DFT results

HfIrPtCu (Pmmm) | r2SCAN meta-GGA | states at the Fermi level per eV per atom of its element (Hf 5d) 0.17 | states at the Fermi level per eV per atom of its element (Ir 5d) 0.11 | states at the Fermi level per eV per atom of its element (Pt 5d) 0.082 | states at the Fermi level per eV per atom of its element (Cu 3d) 0.083
YAu$_3$In (Pmmn) | r2SCAN meta-GGA | states at the Fermi level per eV per atom of its element (Y 4d) 0.65 | states at the Fermi level per eV per atom of its element (Au 5d) 0.071 | states at the Fermi level per eV per atom of its element (In 5s) 0.076 | states at the Fermi level per eV per atom of its element (In 5p) 0.44
Ca$_4$Pt (Pm$\bar{3}$m) | r2SCAN meta-GGA | states at the Fermi level per eV per atom of its element (Ca 3d) 0.49 | states at the Fermi level per eV per atom of its element (Pt 5d) 0.068
Ca$_2$Pt$_3$Ge$_4$ (Cmce) | r2SCAN meta-GGA | states at the Fermi level per eV per atom of its element (Ca 3d) 0.30 | states at the Fermi level per eV per atom of its element (Pt 5d) 0.32 | states at the Fermi level per eV per atom of its element (Ge 4s) 0.063 | states at the Fermi level per eV per atom of its element (Ge 4p) 0.37